r2SCAN with a full core hole run on amorphous InGaZnO4 of low density (4.75 g/cm³), O atom (of those within 4 Å) whose 1s level changes most at an O vacancy (charge 0) (remark: such values missed their lab check; a learned potential made the glass; some sites aren't minima in HSE06; some sites include a lasting rearrangement of the glass) finished: site-averaged oxygen K-edge X-ray absorption centroid shift (15 sites, each referenced to the same atom without the defect) = 0.03 eV, O K-edge XAS center-of-mass shift relative to the same atom with no defect (bottom of the range over 15 sites) = -0.26 eV, shift in the center of gravity of the O K-edge absorption spectrum relative to the same atom in the defect-free structure, highest value among 15 sites = 0.40 eV, 1σ scatter of the O K-edge XAS center-of-gravity shift over 15 sites = 0.18 eV, shift of the intensity-weighted mean energy of the oxygen K-edge absorption from the same atom's defect-free value, averaged across the 3 sites where the absorber is bound to 2 In and 1 Ga = 0.09 eV, shift of the centroid of the O K-edge absorption (relative to the same atom without the defect, mean over the 4 sites where it's bonded to 1 In, 1 Ga and 1 Zn) = -0.10 eV